Simulation summary

formula  system  functional  remark  result
β-Si$_3$N$_4$(0001) functionalized with NH$_2$ at 6.0/nm² and NH at 6.0/nm²  band of the antisymmetric Si-N stretch of NH bonded to two Si (one mode per cell) at the reacting site before the step N-H* + MoCl5 → N-MoCl4* + HCl, 1.5 nm² cell  r²SCAN+rVV10  -  mean bond distance of the stretching bonds 1.709 angstrom; bond-projected interatomic force constant in Cartesian coordinates 20.4 eV/Å²
loss of CH$_3$ from CH$_3$CF$_2$ to give CF$_2$ in the gas phase  parent molecule: 1,1-difluoroethyl radical  CCSD(T)//ωB97X-D3(BJ)  not checked against measurements  D_0 2.48 eV
(0001) face of bare ruthenium  ordered monolayer of the thiol C6H6S (R-SH → RS* + ½ H2, R = phenyl), 3.17 molecules per nm², 1 per cell  r²SCAN+rVV10 on rev-vdW-DF2 geometries  not checked against measurements  monolayer formation energy per molecule from the uncoated substrate and the vapor (negative values favorable) -2.98 eV; work function Φ of the uncoated substrate 5.17 eV
gas-phase dissociative ionization e⁻ + GaMe3(NH3) → GaMe3⁺ + NH3 + 2 e⁻  -  ωB97M-V//ωB97X-D3(BJ)  not checked against measurements  0 K thermochemical limit for the reaction 9.23 eV